| formula | system | functional | remark | log₁₀ of the forward rate constant kf (s⁻¹) at 200 °C | log₁₀ of the forward rate constant kf (s⁻¹) at 300 °C | log₁₀ of the forward rate constant kf (s⁻¹) at 400 °C | log10 of the reverse rate constant in s⁻¹ at 300 °C, per site at unit coverages |
|---|---|---|---|---|---|---|---|
| the reaction CH3* → CH2* + H* on Al-terminated γ-TiAl(110) precovered with 10.2 CH3 per nm² | 1.37 nm² cell | harmonic transition-state theory on optB88-vdW//rev-vdW-DF2 | the same calculation in rev-vdW-DF2 missed its lab check on clean surfaces' barriers; the surface itself rearranges; the layer rearranges into a lower form than its reference; the layer has a lower arrangement that the search missed; counts from the reactant's rearranged layer; the top may be too high, as its layer is in a higher form than the reactant's; may include a further rebuilding of the surface | 8.0 | 8.9 | 9.5 | 0.0 |